First-principles data

At the HSE06 level, an O vacancy decorated with 2 H atoms in the interfacial region of HfO<sub>2</sub> on Si(001) (interface 1 (upper Si(001) against HfO<sub>2</sub>) + 1.1 Å into a-HfO<sub>2</sub>) (remark: one site in one model; not checked against measurements) shows a binding energy (positive if bound) relative to 2 separate atoms of interstitial H 6.9 Å into the amorphous HfO2 (Fermi level at the VBM of Si) of 0.55 eV, a binding energy (positive if bound) relative to 2 separate atoms of interstitial H 6.9 Å into the amorphous HfO2 (Fermi level at mid-gap of Si) of 0.55 eV and a binding energy (positive if bound) relative to 2 separate atoms of interstitial H 6.9 Å into the amorphous HfO2 (Fermi level at the CBM of Si) of 0.85 eV.